{"compound": "SnCs2BrClI4", "space_group": "I4mm", "system": "-1.5% biaxial strain in the (001) plane", "method": "MS2", "calculated band gap [eV]": 0.7}
{"compound": "layered hexagonal scandium(III) nitride", "method": "mBJ", "calculated band gap [eV]": 1.4, "expt.": "ScN (Fm-3m): band gap = 0.9 eV"}
{"compound": "W5MoN6", "space_group": "Pmm2", "system": "+2.25% shear strain between [010] and [001]", "method": "DFT (PBE)", "calculated band gap [eV]": 0.0}
{"compound": "VTl2CS", "space_group": "P-6m2", "system": "no spin", "method": "DFT (PBE)", "calculated band gap [eV]": 0.0}